Calculated properties

- CaBN in Cmcm: r2SCAN volume per atom 12.6 Å3/atom
- monoclinic Ba<sub>6</sub>SnO<sub>2</sub> in C2/m, #12: r²SCAN+rVV10 density ρ 4.39 g/cm3, energy relative to competing phases 110 meV per atom, atomisation energy per atom 3.95 eV atom⁻¹, DOS(E<sub>F</sub>) 0.38 per eV per atom
- monoclinic TmCuW<sub>2</sub>O<sub>8</sub> in P2/c, #13, S at an interstitial site: the study of a defect in HSE06 (with r²SCAN's lattice and size correction) (remark: 4f levels left out) HSE06 defect acceptor level above the VBM 1.06 eV, min(E<sub>T</sub> − E<sub>V</sub>, E<sub>C</sub> − E<sub>T</sub>) for the deepest defect level in HSE06 1.06 eV
- trigonal Sn<sub>2</sub>Sb<sub>2</sub>Se<sub>4</sub>S in P-3m1, #164: HSE06+D3 computed lowest direct bandgap 0.18 eV, computed electronic band gap E<sub>g</sub> with SOC included 0.11 eV, density ρ 6.06 g/cm3, energy relative to competing phases 46 meV per atom
- GeSi2O6 in C2/c: r2SCAN volume per atom 14.0 Å3/atom
- SrSc2O4 in Pnma: r2SCAN net magnetization 0.00 Bohr magnetons per atom
- orthorhombic Fe<sub>2</sub>Pt<sub>3</sub> in Fdd2, #43, (100) facet: r2SCAN ΔE<sub>ads</sub> of undissociated H<sub>2</sub>S at the r²SCAN level -0.84 eV
- tetragonal Sr<sub>3</sub>SiO<sub>5</sub> (strontium oxyorthosilicate) in P4/ncc, #130: an optimally tuned hybrid (PBE-based) tuned short-range exact-exchange mixing parameter 28.0 %, position variance ⟨r²⟩ − ⟨r⟩² of the tuning Wannier function 1.36 Å²
- rhombohedral Bi<sub>6</sub>WO<sub>12</sub> in R-3, #148: r²SCAN+rVV10 density ρ 9.37 g/cm3, energy relative to competing phases 15 meV per atom, atomisation energy per atom 4.61 eV atom⁻¹
- orthorhombic TaW<sub>3</sub>B<sub>4</sub> in Pmm2, #25, (111) facet: PET-MAD, on structures that it relaxed and DFT didn't (remark: on the WB side of (111), next to W) dissociation barrier of adsorbed H<sub>2</sub> (MLIP, on MLIP-relaxed structures) 0.23 eV, MLIP transition-state energy for H<sub>2</sub> dissociation on MLIP-relaxed structures -0.48 eV
- monoclinic La<sub>5</sub>In<sub>2</sub> in C2/c, #15, (11-3) facet: r2SCAN work function 3.13 eV
- monoclinic GeSeS in P2<sub>1</sub>/c, #14, (100) facet: r²SCAN+rVV10 electron affinity χ from a semilocal functional 4.21 eV, semilocal IP 6.07 eV